{"compound": "amorphous phase of In-Ga-Zn-O with 3:1:1 cation stoichiometry", "system": "O atom (bonded to 2 In, 1 Ga and 1 Zn; 3.20 Å from the defect) at an O vacancy (charge +2; the missing O was bonded to 2 In and 2 Zn; nearest metals Zn at 2.2 Å, Zn at 2.7 Å, In at 2.9 Å, Ga at 3.1 Å and Ga at 3.1 Å)", "method": "r²SCAN", "remark": "such values missed their lab check; a learned potential made the glass", "¹⁷O QCC (C_Q) [MHz]": 2.96, "electric field gradient asymmetry parameter": 0.09}
{"compound": "amorphous phase of In-Ga-Zn-O with 4:1:1 cation stoichiometry", "system": "In atom (bonded to 5 O; 3.40 Å from the defect) at interstitial H (charge +1; as a hydroxyl; nearest metals In at 2.6 Å, Zn at 2.6 Å, In at 2.7 Å, In at 2.8 Å and Ga at 3.2 Å)", "method": "r²SCAN", "remark": "such values missed their lab check, which had only other elements; a learned potential made the glass; the sign means little, as η is near 1", "¹¹⁵In C_Q [MHz]": -151, "electric field gradient asymmetry parameter": 0.98}
{"compound": "ordered Ga0.125Al0.875N", "space_group": "Cm", "system": "point defect Ru_{Al}, an ordered alloy, on the 4b site with 4 N neighbours at a mean 1.89 Å", "method": "r²SCAN with HSE06 band edges", "remark": "a charge may not be stable", "highest stable charge q [e]": 3}
{"compound": "α-cristobalite SiO2(101) terminated by 4.9 non-geminal single silanol groups per nm²", "system": "reaction O-Hf(C5H5)(NMe2)(OH)* + H2O → O-Hf(C5H5)(OH)2* + HNMe2 (co-reactant's ligand exchange; following O-H* + HfCp(NMe2)3 → O-Hf(C5H5)(NMe2)2* + HNMe2 and then O-Hf(C5H5)(NMe2)2* + H2O → O-Hf(C5H5)(NMe2)(OH)* + HNMe2; the grafted Hf is bonded to one O of the surface), 1.63 nm² cell", "method": "transition-state theory on ωB97M-V//r²SCAN+rVV10", "remark": "r2SCAN+rVV10 missed its lab check on barriers", "log10 r (r in s⁻¹ per free site), from the gas phase at 1 Torr and 100 °C": 5.1, "log10 r (r in s⁻¹ per free site), from the gas phase at 1 Torr and 200 °C": 4.1, "log10 r (r in s⁻¹ per free site), from the gas phase at 1 Torr and 300 °C": 3.4, "log10 r (r in s⁻¹ per free site), from the gas phase at 1 Torr and 400 °C": 3.0, "lg(k/s⁻¹), adsorbed state → TS, at 100 °C": 8.3, "lg(k/s⁻¹), adsorbed state → TS, at 200 °C": 8.9}
{"compound": "wurtzite gallium mononitride", "system": "point defect Mo_{i}, net spin 3 μB at charge +3 and 2 μB at charge +2", "method": "DD-r²SCAN + one-dimensional multiphonon theory with HSE06 coupling", "remark": "the repulsion is overstated; such values missed their lab check badly, and real capture can be far faster", "direct non-radiative multiphonon capture cross-section for holes at 300 K, defect initially in charge state +2 [cm²]": 4.7e-24}
{"compound": "a-In-Ga-Zn-O (In:Ga:Zn = 1:3:6) containing an O_i defect", "method": "DD-PBE0", "remark": "a learned potential made the glass; not checked against measurements, and a related check on crystals missed", "std. dev. of the charge-state transition level ε(0/-2) over sites [eV]": 0.12, "site-to-site standard deviation of the charge transition level ε(0/-2) relative to the VBM [eV]": 0.22}
{"compound": "CH2CH(CH)O* + O* -> CH2CH(C)O* + OH* on Mo (111)", "method": "harmonic transition-state theory on rev-vdW-DF2", "remark": "this method missed its lab check on barriers", "log10 of the forward rate constant in s⁻¹ at 200 °C, per site at unit coverages": 2.8, "log10 of the forward rate constant in s⁻¹ at 300 °C, per site at unit coverages": 4.7, "log10 of the forward rate constant in s⁻¹ at 400 °C, per site at unit coverages": 6.0, "base-10 logarithm of the per-site reverse rate constant in s⁻¹ at 300 °C and unit coverages": 3.6}
{"compound": "MgCl2(10-14)", "system": "reaction Mg* + Cl* + H2(g) → MgH* + HCl(g) at a top Mg atom (originally bonded to 5 Cl), 1.56 nm² cell", "method": "rev-vdW-DF2//r²SCAN+rVV10", "remark": "not checked against measurements", "energy change on ligand uptake [eV]": 2.12}
{"compound": "clean monoclinic HfO2(-111)", "system": "ordered monolayer of the amine C10H6F17N (R-NH2 → RNH2*, R = 1H,1H,2H,2H-perfluorodecyl)", "method": "optB88-vdW on rev-vdW-DF2 geometries", "remark": "not checked against measurements; a small difference, which magnifies errors", "differential reaction energy per molecule from 2.29 to 3.44 molecules/nm² (negative = favorable) [eV]": -1.8}
{"compound": "amorphous ZrO2", "system": "reaction Zr-O + H2 → Zr-H + H-O of one molecule with one Zr-O bond, at one 2.13 Å bond picked as typical, with the attacked Zr bonded to 6 O, and the leaving O to 3 Zr at angles of 110° and 143° to the bond", "method": "PBE0-D3(BJ) on r²SCAN+rVV10 geometries", "remark": "a learned potential made the glass", "computed band gap at Γ of the host cell before the molecule is added [eV]": 6.01, "computed Γ–Γ gap of the periodic cell at the reactant-complex geometry [eV]": 5.78}
{"compound": "the aqueous cleavage of the Si-Si bond of Si(AsH2)(SiH3)(OH)-SiH3 (a cluster model of silicon with arsenic) by HF", "system": "3 further explicit waters, etchant at 1 mol/L, an alternative to the lowest path found, associative path", "method": "ωB97M-V/SMD//B3LYP-D4", "remark": "this method missed its lab check", "overall free-energy barrier ΔG‡ (25 °C, largest climb from the reactants or any earlier minimum) [kJ mol⁻¹]": 96.8}
{"compound": "gas-phase dissociation RhMe3 → RhMe2 + CH3", "method": "ωB97M-V//ωB97X-D3(BJ)", "remark": "not checked against measurements", "D_0 [eV]": 2.38}
{"compound": "a-Ga-Zn-O (cation ratio Ga:Zn = 2:1)", "system": "O atom (neighbours Ga at 1.86 Å (which has 4 O), Ga at 1.93 Å (5 O), Ga at 1.99 Å (4 O); 2.18 Å from the defect) at an O vacancy holding one H (charge -1; as H on metal; the missing O was bonded to 3 Ga; nearest metals Ga at 1.9 Å, Ga at 1.9 Å, Ga at 2.3 Å, Zn at 3.2 Å and Ga at 3.3 Å)", "method": "LAK ΔSCF on r²SCAN geometries", "remark": "not checked against measurements; a learned potential made the glass; metals trap two of the electrons, and in HSE06 such forms are almost never as stable as charge +1; without the cell's charged background, about 0.2 eV higher per unit of positive charge", "O 1s core-level shift (CLS) from the mean O binding energy in the pristine film [eV]": 0.62}
{"compound": "clean Co(0001)", "system": "surface Co atom (bonded to 9 Co, and to F of the adsorbate; 0.1 Å above the adsorbate-free surface's top heavy atom; one of 4 alike) beside reacted F2 (split into 2 × F (on Co)), coverage 1.19 per nm²", "method": "RPBE ΔSCF on r²SCAN+rVV10 geometries", "remark": "its lab check passed, but had no case like this; its calibration, in a metal, may not carry over; other products may be lower; about the mean of a spin-split line", "BE(Co 2p3/2) relative to the Fermi edge with single-line experimental calibration [eV]": 778.11}
{"compound": "dissociation of adsorbed CH3CH2CH3 into adsorbed CH3CH2CH2 and H on Rh(111)", "method": "optB88-vdW//rev-vdW-DF2", "remark": "the same calculation in rev-vdW-DF2 missed its lab check", "intrinsic activation energy of the surface step, from the adsorbed reactant [eV]": 0.72, "E_TS relative to the gas-phase reactant [eV]": 0.22}
{"compound": "(111) surface of silicon with every outermost atom terminated by a single hydrogen atom", "system": "etch step (*Si)3Si(NH2) + HCl(g) → (*Si)2SiCl(NH2) + *SiH (HCl breaking the Si-Si back bond), 1.15 nm² cell", "method": "transition-state theory on RPBE//r²SCAN+rVV10", "remark": "r2SCAN+rVV10 missed its lab check on barriers; a lower path may exist", "log₁₀ of the barrier-crossing rate (s⁻¹ per free site) from the gas phase at 25 °C and 1 Torr": -28.4, "log₁₀ of the barrier-crossing rate (s⁻¹ per free site) from the gas phase at 250 °C and 1 Torr": -15.2, "log₁₀ of the barrier-crossing rate (s⁻¹ per free site) from the gas phase at 600 °C and 1 Torr": -8.0}
{"compound": "gas-phase dissociative electron attachment e⁻ + dmap → (CH3)2NCH2CHCH3⁻ + O", "system": "parent molecule: 1-dimethylamino-2-propoxyl radical", "method": "CCSD(T)//ωB97X-D3(BJ)", "remark": "not checked against measurements", "thermochemical threshold E_th(0 K) [eV]": 3.84}
{"compound": "Si3N4 on the polar faces of Al0.25Ga0.75N", "system": "N atom (bonded to 3 Si at 1.71 to 1.80 Å; 0.0 Å from the defect's centre; 3.2 Å into the amorphous Si3N4 from the interface at the metal face (0001) of Al0.25Ga0.75N) at an N dangling bond (backed by two Si) (charge -1; 3.2 Å into the amorphous Si3N4 from the interface at the metal face (0001) of Al0.25Ga0.75N) in a stack", "method": "r²SCAN ΔSCF on HSE06 geometries", "remark": "atoms' shifts narrowly missed their lab check; one small model of the interface; the defect has rebonded away from its first site; includes this model's interface dipole", "N 1s core-level shift (CLS) from the mean binding energy inside the Al0.25Ga0.75N in the absence of the defect [eV]": -0.69}
{"compound": "gas-phase ion-pair formation e⁻ + MgMeCl → MgMe⁺ + Cl⁻ + e⁻", "method": "PBE0-D3(BJ)//ωB97X-D3(BJ)", "remark": "not checked against measurements", "thermochemical threshold E_th(0 K) [eV]": 7.94}
{"compound": "amorphous phase of In-Ga-Zn-O with 2:1:1 cation stoichiometry", "system": "Zn atom (with a share of the trapped electrons; neighbours O at 1.94 and 2.07 Å; H at 1.77 Å; nearest metal In at 2.56 Å; 1.47 Å from the defect) at an O vacancy holding one H (charge -1; as H on metal; the missing O was bonded to 2 In and 2 Zn; nearest metals Zn at 1.5 Å, Zn at 2.1 Å, In at 2.5 Å, In at 2.5 Å and In at 2.9 Å)", "method": "r²SCAN", "remark": "not checked against measurements; a learned potential made the glass; it may ionize in a larger cell; metals trap two of the electrons, and in HSE06 such forms are almost never as stable as charge +1; includes a lasting rearrangement of the glass; without the cell's charged background, about 0.2 eV higher per unit of positive charge; with the core hole its sign may differ", "initial-state ΔBE(Zn 1s) vs. the Zn mean in the defect-free film [eV]": 1.23, "initial-state Zn 1s core-level shift (CLS) from the same atom's binding energy in the pristine structure [eV]": 0.76}
{"compound": "the reaction Co(CO)3(NO)* → Co(CO)2(NO)* + CO* on Si-terminated CoSi2(111)", "method": "rev-vdW-DF2", "remark": "this method missed its lab check; the saddle is mainly another motion than the bond's breaking; a reactant or product has no intact minimum", "intrinsic activation energy of the surface step, from the adsorbed reactant [eV]": 0.59, "E_TS relative to the gas-phase reactant [eV]": 0.20}
{"compound": "gallium- and scandium-doped Pca2_1 ZrO2 with the two dopants on 3.12% and 3.12% of the cation sites respectively and 1.56% of the O sites vacant for charge compensation", "system": "stress-free, one quasi-random Zr30GaScO63 cell, single domain, axis 1 the long one and 3 along the polarization as counted from fluorite", "method": "r²SCAN+rVV10", "remark": "not checked against measurements", "piezoelectric constant e33 [C m⁻²]": -1.39, "piezoelectric constant e31 [C m⁻²]": -1.37, "piezoelectric constant e32 [C m⁻²]": -1.76, "piezoelectric constant e15 [C m⁻²]": -0.20, "piezoelectric constant e24 [C m⁻²]": 0.76}
{"compound": "θ-aluminum(III) oxide", "system": "diffusion of the Si_{Al}-v_{Al} complex, path: the lowest for long-range travel along one line, charge -2", "method": "HSE06", "remark": "a rival form or path lies close; not checked against measurements", "migration volume (positive if pressure raises the barrier) [Å³]": 1.4, "rate of change of the diffusion barrier with equibiaxial tensile strain in the (001) plane [meV/%]": -169, "slope of the hopping barrier versus tensile strain for uniaxial loading along [100] [meV/%]": 56}
{"compound": "clean Ru(0001)", "system": "C atom (in C2H5; bonded to 3 H and C; one of 2 alike) of reacted GaEt3 (split into C2H5Ga (on Ru) and 2 × C2H5 (on Ru)), coverage 0.99 per nm²", "method": "r²SCAN on r²SCAN+rVV10 geometries", "remark": "other products may be lower", "C Bader charge (ground state) [e]": 0.00, "q_Bader(C) with the core hole (hole charge included) [e]": -1.09, "core-hole-induced increase in the adsorbate's Bader electron count (overestimates CT)": 0.62, "initial-state C 1s CLS range over like atoms (max − min) [eV]": 0.20}